At the an estimate of Ce³⁺'s light (r2SCAN+U ΔSCF and a learned potential's force constants) level, double perovskite La2MgSnO6 shows an estimated Stokes shift of Ce³⁺ of 0.64 eV and an estimated width of each of Ce³⁺'s two emission bands at 300 K of 311 meV.

At the r2SCAN, for its lowest face level, Zr2MnFe3 (R-3m) shows a surface energy of 2.26 J/m² and a work function of 3.85 eV.